First-principles data

GeSb2S7 (P1) | r2SCAN+rVV10 | net magnetic moment μ 0.00 μB/atom
Fe5Mo3O12 (R-3) | r2SCAN+U | formation energy per atom -1.77 eV atom⁻¹
Cu7O3 (P2/m) | r2SCAN meta-GGA | largest site-resolved magnetic moment 0.58 μ_B | magnetic polarization J 0.00 T | magnitude of the spin polarisation of the Fermi-level density of states 0.00 % | FM stabilisation energy against the most favourable competing order -39 meV per magnetic atom
Ni2FeF7 (C2221) | r2SCAN+U | formation energy per atom -2.41 eV atom⁻¹